Calculated properties

At the rev-vdW-DF2 with spin-orbit coupling level, a monolayer of SnSe2 atop a polar In2S3 monolayer isostructural with α-In2Se3 ((1×1) on (1×1), polar sheet strained to be commensurate, its out-of-plane polarisation away from the SnSe2 stacked on its six-fold coordinated side) (remark: not checked against measurements) shows a valence band edge E_v of SnSe2 referenced to the vacuum level beneath the polar layer of -4.758 eV, a ΔE_C (SnSe2 − polar layer) of 0.427 eV and a SnSe2 CBM referenced to the vacuum level on the polar-layer side of -4.075 eV.
According to ωB97M-V//r2SCAN+rVV10, GaMe3 adsorbed on bare rutile SnO2(110) (molecular adsorption, coverage 0.78 nm⁻²) (remark: not checked against measurements; depends on the slab's thickness; at best metastable, as a reacted form is lower in r2SCAN+rVV10) has an adsorption energy (negative if bound) of -1.28 eV.
According to r2SCAN+rVV10, a surface Cl atom (bonded to Si, and to Al of the adsorbate; 0.1 Å below the adsorbate-free surface's top heavy atom) beside intact adsorbed AlCl3 on 2×1-reconstructed Si(100) slab with both atoms of every dimer singly Cl-terminated (surface coverage 0.85 nm⁻²) has a d_Cl-Si of 2.13 angstrom and a bond length between surface Cl and adsorbate Al of 2.56 angstrom.
At the ωB97M-V//ωB97X-D3(BJ) level, the gas-phase dissociative electron attachment e⁻ + Ir(SiH3)(CO) → Ir(CO) + SiH3⁻ (remark: not checked against measurements; includes a large, rough spin-orbit shift) shows a thermodynamic threshold (T = 0 K) of 1.27 eV.
According to RPBE on rescaled r2SCAN geometries, interstitial S in W (Im-3m) (under 1 bar of S2, if no compound forms) (remark: not checked against measurements) has a common logarithm of the equilibrium S-to-host atom ratio in solid solution at 100 °C of -78.4, a common logarithm of the equilibrium S-to-host atom ratio in solid solution at 400 °C of -45.6 and a common logarithm of the equilibrium S-to-host atom ratio in solid solution at 800 °C of -30.4.
According to r²SCAN, Cr on Ga's site at the threading mixed (a+c) dislocation in GaN (P63mc) (Burgers vector 1/3⟨11-23⟩, line along [0001], glide plane (1-100), lowest core structure found, one defect per 10.4 Å of line) (remark: this method missed its lab check in Si; may not be converged with the cell's size; the clean core glided as it trapped holes) has a defect–dislocation interaction energy, attraction counted as positive, Fermi energy 0.5 eV above the valence band edge of 2.20 eV and a defect–dislocation interaction energy, attraction counted as positive, Fermi energy 1.99 eV above the valence band edge of 1.48 eV.
According to HSE06-D3(BJ)//r2SCAN+rVV10 with a ωB97M-V cluster correction, the reaction AsCl3(g) → AsCl2* + Cl* (dissociative adsorption) at two bonded surface atoms (bare Ge and bare Ge) on otherwise H-covered Ge(110) (1.36 nm² cell) (remark: not checked against measurements) has a reactant adsorption energy (negative if bound) of -0.59 eV and an energy change on going from the separated reactants to the product of -2.28 eV.
According to PBEsol (partly with r2SCAN force constants) + T-matrix and Boltzmann transport, substitutional Si on the In site in zinc-blende InAs (F-43m) (+1 charge state, 1 × 10²⁰ defects per cm³, excluding phonon scattering by free carriers) (remark: the same calculation in r2SCAN missed its lab check on dopants that give free carriers; the host's gap nearly or wholly closes in this functional) has a lattice thermal conductivity at 300 K with defect scattering from the mass difference only of 16.9 W/(m·K).
According to r2SCAN-D4//ωB97X-D3(BJ), gaseous MoOF4 (name: tetrafluorooxomolybdenum) (remark: not checked against measurements) has a first vertical ionization energy of 13.75 eV, an adiabatic ionization energy (AIE) of 13.31 eV, a vertical electron affinity of 2.38 eV, an electron affinity (adiabatic) of 3.02 eV and a vertical detachment energy of the anion of 3.37 eV.
At the B2GP-PLYP-D3(BJ)//ωB97X-D3(BJ) level, the gas-phase dissociative ionization e⁻ + BMe2(SMe) → BMe(SMe)⁺ + CH3 + 2 e⁻ (remark: not checked against measurements) shows a thermodynamic threshold (T = 0 K) of 10.55 eV.
At the transition-state theory on r2SCAN+rVV10 level, (benzene)(1,3-cyclohexadiene)ruthenium adsorbed on a full inhibitor layer of acetic acid (bound by AcOH + OH* → C2H3O2* + H2O; 3.4 per nm²) on a-SiO2 slab with 4.1 surface OH per nm² (1.45 nm² supercell) (remark: not checked against measurements; one patch of a glass that a learned potential made; the slab has a lower form; with estimated vibrations) shows an Arrhenius activation energy E_a,des for desorption of the intact molecule, T = 250 °C of 0.63 eV, a log10 of the pre-exponential factor for molecular desorption in s⁻¹ at 250 °C of 17.9, a log10 of the molecular desorption rate constant in s⁻¹ at 150 °C of 10.4, a log10 of the molecular desorption rate constant in s⁻¹ at 250 °C of 11.8 and a log10 of the molecular desorption rate constant in s⁻¹ at 350 °C of 12.8.
According to r²SCAN, an H atom (of a hydroxyl; nearest O at 0.976 and 2.04 Å; its O has In at 2.15 Å (which has 6 O), In at 2.23 Å (5 O), In at 2.43 Å (5 O)) at interstitial H (charge -1; as a hydroxyl; nearest metals In at 2.6 Å, In at 2.6 Å, Zn at 2.7 Å, In at 2.7 Å and Zn at 2.7 Å) in amorphous In-Zn-O with In:Zn = 1:1 (remark: such values missed their lab check, which had only other elements; a learned potential made the glass; the structure isn't a minimum in HSE06; it may ionize in a larger cell; metals trap two of the electrons, and in HSE06 such forms are almost never as stable as charge +1; includes a lasting rearrangement of the glass) has a C_Q(²H) of 0.266 MHz and an EFG asymmetry parameter η of 0.04.